Computed values

compound & case & functional & density of states within about 0.2 eV of the Fermi level [states/eV per atom] \\
\hline
TaGe$_{2}$ & film with its surfaces parallel to the (0001) planes, t ≈ 11 Å, outermost Ge atoms replaced with Si & PBEsol & 0.668 \\
L10 TiGa & (110) surface plane, 9.8-Å-thick slab & PBEsol & 0.817 \\